DFT results

With HSE06 on r2SCAN geometries, we obtain for an O atom (bonded to 1 In, 2 Ga and 1 Zn; 3.54 Å from the defect) at interstitial H (charge -1; as H on metal; nearest metals Zn at 1.8 Å, In at 1.9 Å, Zn at 2.5 Å, In at 3.4 Å and Zn at 3.5 Å) in amorphous InGaZnO4 (cooled at 3 K/ps) (remark: such values missed their lab check; a learned potential made the glass; usually not the lowest form at this charge; includes a lasting rearrangement of the glass) a quadrupole coupling C_Q of ¹⁷O of -1.50 MHz.